crystal & symmetry & case & functional & remark & result & measured \\
\hline
Mo2N & R-3m & - & DFT (r2SCAN) & - & density 9.496 g/cm³; mean nearest-neighbour distance 2.148 angstrom; unit cell dimension a 2.885 angstrom; c lattice constant 14.99 angstrom; Mo-site bond length averaged over the 3 nearest neighbours 2.148 angstrom & Mo2N (phase not stated): density = 9.46 g/cm³ \\
AgCu2Sn & Pmmn, No. 59 & - & DFT (PBEsol) & - & density of states N(E) averaged over approximately EF ± 0.2 eV 0.258 states/eV per atom & - \\
Mo6PtAl & Pm-3, No. 200 & +1.6% equibiaxial strain in (110) & DFT (PBEsol) & doubtful & density of states N(E) averaged over approximately EF ± 0.2 eV 0.626 states/eV per atom & - \\
Mn3AgZn2 & Cmmm, No. 65 & - & DFT (PBEsol) & - & density of states N(E) averaged over approximately EF ± 0.2 eV 0.913 states/eV per atom; spin polarisation of the electronic states near the Fermi level -58.14 %; largest local magnetic moment (spin contribution) 3.202 μ_B & - \\